DFT results

Task: estimate the r2SCAN result for Ni₇V [No. 187].
Answer: site moments (V) -0.39 μB

Task: estimate the r2SCAN result for Ag6AuF12 [P-1].
Answer: Curie Weiss temperature 154 K

Q: What does r2SCAN give for La2PtAu [Amm2]?
A: The states at the Fermi level is 0.82 per eV per atom.

Q: What does r²SCAN+rVV10 give for γ-selenium dioxide?
A: The mean Bader charge (Se) is 2.10 e and the mean Bader charge (O) is -1.05 e.

Task: estimate the r2SCAN result for AlGa₂Pd₄Mg [No. 166].
Answer: states at the Fermi level per eV per atom of its element (Pd 4d) 0.21, states at the Fermi level per eV per atom of its element (Ga 4s) 0.088, states at the Fermi level per eV per atom of its element (Ga 4p) 0.37 and states at the Fermi level per eV per atom of its element (Al 3p) 0.25

Task: estimate the HSE06 result for Ca₃NaSbO₆ [No. 167].
Answer: calculated least direct gap 5.39 eV, calculated band gap with spin-orbit coupling 5.15 eV and calculated least direct gap with spin-orbit coupling 5.38 eV

Task: estimate the r²SCAN+rVV10 result for PtYCsTe₃ [No. 11].
Answer: states at the Fermi level 0.041 per eV per atom

Q: What does r2SCAN give for PtSc₄C₂ [No. 63]?
A: The volume is 16.1 Å³ per atom.